C₂N₂NbZr₃ (Cmmm)
functional: r2SCAN+SOC
theoretical band-gap energy: 0.00 eV

NiO₆SeSr (P312)
functional: HSE06 hybrid DFT
theoretical band-gap energy: 3.10 eV